Calculated properties

magnesium selenate (I-4), (100) facet, t_film = 13.5 Å; r2SCAN meta-GGA; ionisation energy: 8.85 eV
La6SiGe2Se3 (P-1), P at the Ge position, substitution level 1/6; HSE06 hybrid DFT; theoretical E_LUMO − E_HOMO: 0.000 eV
AlB2-type scandium diboride, Ga at the Sc position, dopant: Ga, 5.56%; DFT (PBEsol); mean density of states in a window of roughly ±0.4 eV centred on EF: 0.279 states/eV per atom
Ga2BP3 (Cm); HSE06 hybrid DFT; theoretical minimum vertical band gap: 2.224 eV; hole conductivity effective mass (directional harmonic mean): 0.261 m₀
strontium beryllium nitride SrBe2N2 (I4/mcm); HSE06 hybrid DFT; enthalpy of formation: -1.10 eV atom⁻¹
copper germanium telluride (Cc), Pb at the Ge position, substitution level 1/6; DFT (PBEsol); mean density of states in a window of roughly ±0.4 eV centred on EF: 0.306 states/eV per atom
PbSnSTe (P21/m), (010) surface, 6.5 Å film; HSE06 hybrid DFT; EA: 3.81 eV
intermetallic La2InBi5 (Cmmm); BEEF-vdW; mean density of states in a window of roughly ±0.4 eV centred on EF: 0.637 states/eV per atom
intermetallic Sr3Au2Sn (P4/mmm), (101) facet, t_film = 14.4 Å; r2SCAN meta-GGA; work function Φ: 3.14 eV
tantalum digermanide (P3112), neutral vacant Ta site, 27 atoms/cell; DFT (PBEsol); mean density of states in a window of roughly ±0.4 eV centred on EF: 0.331 states/eV per atom
ordered Hg0.25Zn0.75Se (P3m1); r2SCAN meta-GGA; enthalpy of formation: -0.67 eV atom⁻¹
intermetallic NiPt (C2/m), neutral vacant Ni site (next to 4 Ni and 8 Pt), 32 atoms/cell; r2SCAN+rVV10; mean density of states in a window of roughly ±0.4 eV centred on EF: 1.047 states/eV per atom; near-EF spin polarization: -48.58 %; total spin magnetic moment of the cell: 18.15 Bohr magnetons; largest local magnetic moment (spin contribution): 1.058 Bohr magnetons
BaB2PbO6 (R-3), H at the O position, substitution level 1/24; HISS (remark: doubtful); theoretical largest energy gap near the Fermi level: 1.706 eV
cesium gold carbide CsAuC2 (P4/mmm); HSEsol; theoretical energy band gap: 2.84 eV
tin silicide Sn2Si5 (P1); HSE06 hybrid DFT; mean density of states in a window of roughly ±0.4 eV centred on EF: 0.041 states/eV per atom
In4Na4As3P (P1); r2SCAN+D3(BJ) (remark: doubtful: it includes the strain energy of another functional's geometry); enthalpy of formation: -0.48 eV atom⁻¹
Sn5Ge2Si5 (Pm), Al at the Si position (site 4 of 5), dopant: Al, 10%; r2SCAN meta-GGA; a-axis length: 7.292 Å; b-axis lattice constant: 4.184 Å; cell length c: 10.47 Å; average distance from the dopant site to its 4 nearest neighbors: 2.565 Å; lattice volume change on a per-atom basis: 0.608 %
K2Li2ThS4 (C2/m), (010) surface, 6.2 Å film; r2SCAN meta-GGA; ionisation energy: 3.16 eV
strontium lanthanum tin oxide SrLa2SnO6 (R3); HLE17; theoretical largest energy gap near the Fermi level: 3.169 eV; theoretical E_LUMO − E_HOMO: 3.169 eV
Fe3Pt2Pd (P2/m), (001) surface, 13.0 Å film; EAM (force field); γ_surf: 2.59 J/m^2
Ti2W2AlC3 (P-6m2), N substituting for C (next to 6 Ti), 16.7% N; r2SCAN meta-GGA; mean density of states in a window of roughly ±0.4 eV centred on EF: 0.502 states/eV per atom
quartz (silica) (P3221), Pd at the Si position, substitution level 1/18; r2SCAN meta-GGA; energy of substitution: 11.81 eV
vanadium nickel silicide VNi2Si3 (P-4m2), Mo at the vanadium position, substitution level 1/4; r2SCAN meta-GGA; a-axis length: 3.788 Å; cell length c: 5.577 Å; average distance from the dopant site to its 4 nearest neighbors: 2.412 Å; lattice volume change on a per-atom basis: 0.987 %
YCaPTe (R3m); r2SCAN meta-GGA; K0: 59 GPa
titanium gallium nitride Ti3Ga2N (P4132), neutral vacant Ga site, pure-element reservoirs, 24-atom supercell; vdW-DF (remark: doubtful: it includes the strain energy of another functional's geometry); formation energy E_f: 1.57 eV
Ga2Fe3SiGe3 (Cmcm); DFT (PBEsol); mean density of states in a window of roughly ±0.4 eV centred on EF: 0.443 states/eV per atom; ΔH_mix relative to Fe3Ga2Si4 (Cmcm) and Fe3Ga2Ge4 (Cmcm): 2.099 meV/atom
Ga4InPAs4 (Imm2), (010) facet, t_film = 6.0 Å; PBEsol+D3 (remark: doubtful: it includes the strain energy of another functional's geometry); γ_surf: 0.90 J/m^2
lithium hexafluorotantalate (R-3), Pb at the Li position, substitution level 1/4; DFT (PBEsol); total spin magnetic moment of the cell: 1 Bohr magnetons; largest local magnetic moment (spin contribution): 0.249 Bohr magnetons
intermetallic Ti3Al2 (R-3m), Nb at the Ti position (next to 7 Al and 7 Ti), substitution level 1/21; r2SCAN meta-GGA; a-axis length: 4.488 Å; cell length c: 14.21 Å; average distance from the dopant site to its 14 nearest neighbors: 2.961 Å; lattice volume change on a per-atom basis: 0.086 %
cesium uranate (I4/mmm), (100) facet, t_film = 6.6 Å; DFT (PBEsol); theoretical energy band gap: 0.56 eV
anti-Ruddlesden–Popper Bi2Ca4O, As at the Bi position, substitution level 1/10; N12 (remark: doubtful: it includes the strain energy of another functional's geometry); energy of substitution: -0.51 eV
6R-calcium disilicide, neutral interstitial H atom, 24 atoms/cell; optB86b-vdW (remark: doubtful); mean density of states in a window of roughly ±0.4 eV centred on EF: 0.249 states/eV per atom